Formula & Space group & Method & Result \\
\hline
Sc$_{2}$MgHf & R$\bar{3}$m & DFT (r2SCAN) & V$_{zz}$(Sc) -0.94 ×10²¹ V/m²; asymmetry parameter of the electric field gradient at Sc 0.00; Sc NQCC (absolute value) 4.98 MHz; highest-frequency Sc NQR line 1.07 MHz; V$_{zz}$(Mg) -1.82 ×10²¹ V/m²; asymmetry parameter of the electric field gradient at Mg 0.00 \\
Ni$_{5}$Pt & P4/mmm & DFT (r2SCAN) & V$_{zz}$(Pt) 8.76 ×10²¹ V/m²; asymmetry parameter of the electric field gradient at Pt 0.00 \\
Cs$_{2}$OsO$_{2}$Br$_{4}$ & I4/mmm & r²SCAN+rVV10 & V$_{zz}$(Os) -72.8 ×10²¹ V/m²; asymmetry parameter of the electric field gradient at Os 0.00 \\
Y2IrAuGa4 & Amm2 & DFT (r2SCAN) & V$_{zz}$(Ir) 12.1 ×10²¹ V/m²; asymmetry parameter of the electric field gradient at Ir 0.34; Ir NQCC (absolute value) 239 MHz; highest-frequency Ir NQR line 122 MHz; V$_{zz}$(Au) 15.1 ×10²¹ V/m²; asymmetry parameter of the electric field gradient at Au 0.36 \\
AuSiF$_{6}$ & P$\bar{1}$ & DFT (r2SCAN) & V$_{zz}$(Au) -25.4 ×10²¹ V/m²; asymmetry parameter of the electric field gradient at Au 0.23; Au NQCC (absolute value) 336 MHz; highest-frequency Au NQR line 170 MHz \\
SrPtCuSb$_{2}$ & P4/nmm & DFT (r2SCAN) & V$_{zz}$(Pt) -11.3 ×10²¹ V/m²; asymmetry parameter of the electric field gradient at Pt 0.00 \\
HgNiCoF6 & P-31c & r²SCAN+U & V$_{zz}$(Hg) -1.29 ×10²¹ V/m²; asymmetry parameter of the electric field gradient at Hg 0.00; Hg NQCC (absolute value) 12.0 MHz; highest-frequency Hg NQR line 6.02 MHz; V$_{zz}$(Ni) 0.192 ×10²¹ V/m² \\
Cd2AuGaTe4 & I-42m & r²SCAN+rVV10 & V$_{zz}$(Au) 5.81 ×10²¹ V/m²; asymmetry parameter of the electric field gradient at Au 0.00; Au NQCC (absolute value) 76.8 MHz; highest-frequency Au NQR line 38.4 MHz \\
Nb5Rh4Ir & P4/mmm & DFT (r2SCAN) & V$_{zz}$(Ir) 5.15 ×10²¹ V/m²; asymmetry parameter of the electric field gradient at Ir 0.00; Ir NQCC (absolute value) 102 MHz; highest-frequency Ir NQR line 50.9 MHz \\
NiRhPt & Cmcm & DFT (r2SCAN) & V$_{zz}$(Pt) 0.38 ×10²¹ V/m²; asymmetry parameter of the electric field gradient at Pt 0.55 \\
Zr$_{3}$RhIr$_{2}$ & Immm & DFT (r2SCAN) & V$_{zz}$(Ir) 22.1 ×10²¹ V/m²; asymmetry parameter of the electric field gradient at Ir 0.04; Ir NQCC (absolute value) 436 MHz; highest-frequency Ir NQR line 218 MHz \\
IrAu$_{4}$Zn$_{5}$ & P4/mmm & DFT (r2SCAN) & V$_{zz}$(Ir) 10.9 ×10²¹ V/m²; asymmetry parameter of the electric field gradient at Ir 0.00; Ir NQCC (absolute value) 216 MHz; highest-frequency Ir NQR line 108 MHz \\
Y$_{2}$IrSb & Amm2 & DFT (r2SCAN) & V$_{zz}$(Ir) 24.7 ×10²¹ V/m²; asymmetry parameter of the electric field gradient at Ir 0.23; Ir NQCC (absolute value) 487 MHz; highest-frequency Ir NQR line 246 MHz \\
SrOs$_{2}$O$_{8}$ & C2/m & r²SCAN+rVV10 & V$_{zz}$(Os) 10.3 ×10²¹ V/m²; asymmetry parameter of the electric field gradient at Os 0.10 \\
Pd8Pt2Sb & C2/m & DFT (r2SCAN) & V$_{zz}$(Pt) -6.07 ×10²¹ V/m²; asymmetry parameter of the electric field gradient at Pt 0.15 \\
Y3RhIr2InSn2 & Amm2 & DFT (r2SCAN) & V$_{zz}$(Ir) 38.1 ×10²¹ V/m²; asymmetry parameter of the electric field gradient at Ir 0.25; Ir NQCC (absolute value) 751 MHz; highest-frequency Ir NQR line 379 MHz \\
IrB & P-6m2 & DFT (r2SCAN) & V$_{zz}$(Ir) -21.5 ×10²¹ V/m²; asymmetry parameter of the electric field gradient at Ir 0.00; Ir NQCC (absolute value) 424 MHz; highest-frequency Ir NQR line 212 MHz \\
Sc$_{5}$CoPt$_{2}$In$_{2}$ & P4/mbm & DFT (r2SCAN) & V$_{zz}$(Co) 0.29 ×10²¹ V/m²; Co NQCC (absolute value) 2.92 MHz; highest-frequency Co NQR line 0.626 MHz; V$_{zz}$(Pt) -17.3 ×10²¹ V/m²; asymmetry parameter of the electric field gradient at Pt 0.68 \\
BaIrIn4 & Pmma & DFT (r2SCAN) & V$_{zz}$(Ir) -2.03 ×10²¹ V/m²; asymmetry parameter of the electric field gradient at Ir 0.86 \\
RbHg2F8 & C2/m & r²SCAN+rVV10 & V$_{zz}$(Hg) 12.5 ×10²¹ V/m²; asymmetry parameter of the electric field gradient at Hg 0.63 \\
La$_{2}$Cu$_{2}$Au & C2/m & DFT (r2SCAN) & V$_{zz}$(Au) 30.7 ×10²¹ V/m²; asymmetry parameter of the electric field gradient at Au 0.20; Au NQCC (absolute value) 406 MHz; highest-frequency Au NQR line 204 MHz \\
Ca$_{2}$LaRu & Pnma & DFT (r2SCAN) & V$_{zz}$(Ru) 7.49 ×10²¹ V/m²; asymmetry parameter of the electric field gradient at Ru 0.81; Ru NQCC (absolute value) 83.4 MHz; highest-frequency Ru NQR line 22.8 MHz \\
BaCoIrGe2 & I-4m2 & DFT (r2SCAN) & V$_{zz}$(Ir) 10.3 ×10²¹ V/m²; asymmetry parameter of the electric field gradient at Ir 0.09; Ir NQCC (absolute value) 204 MHz; highest-frequency Ir NQR line 102 MHz \\
Y$_{3}$PtIn$_{3}$Ge$_{2}$ & P$\bar{6}$2m & DFT (r2SCAN) & V$_{zz}$(Pt) -0.79 ×10²¹ V/m²; asymmetry parameter of the electric field gradient at Pt 0.00 \\